DFT results

compound  case  functional  remark  result
SiF2N(CH3)2 adsorbed on Si-terminated Mo5Si3(110)  -  rev-vdW-DF2  -  shortest bond from adsorbate N to surface Mo 2.41 Å; shortest bond from adsorbate Si to surface Mo 2.45 Å; C-N bond length within the adsorbate 1.49 Å; N-Si bond length within the adsorbate 1.82 Å; Si-F bond length within the adsorbate 1.63 Å
bare Co(0001) surface  surface Co atom (bonded to 9 Co, and to Cl of the adsorbate; 0.1 Å above the adsorbate-free surface's top heavy atom; one of 3 alike) beside adsorbed atomic Cl, surface coverage 1.19 nm⁻²  r2SCAN ΔSCF on r2SCAN+rVV10 geometries  about the mean of a spin-split line  core-level Co 2p3/2 binding-energy shift (relative to the substrate's own line) -0.17 eV; initial-state part of the Co 2p3/2 shift (relative to the substrate's own line) -0.20 eV; final-state (screening) part of the Co 2p3/2 shift (relative to the substrate's own line) 0.03 eV
CaF2(111)  ligand transfer F* + HCl → Cl* + HF, which hands Cl to a top Ca atom (originally bonded to 7 F), 1.52 nm² cell  RPBE//r2SCAN+rVV10  r2SCAN+rVV10 missed its lab check on barriers; a higher saddle may lie on the way  activation barrier (from the adsorbed state) 0.14 eV; transition-state energy (relative to the separated reactants) 0.16 eV; reverse barrier (from the adsorbed products) 0.28 eV
clean ruthenium (0001) surface  ordered monolayer of the sulfonic acid C10H5F17O3S (R-SO3H → RSO3* + ½ H2, R = 1H,1H,2H,2H-perfluorodecyl), 2.27 × 10¹⁴ molecules/cm², 1 per cell  optB88-vdW on rev-vdW-DF2 geometries  not checked against measurements  reaction energy per molecule (from the uncoated surface and the gas, negative if favourable) -2.65 eV